Simulation summary

r2SCAN run on Cs2BaCaZnSe4 [Cm] finished: volume = 36.7 Å³/atom
PET-OMAD-S (machine-learned potential) run on MgAg2SnTe4 [No. 121] finished: volume = 32.8 Å³/atom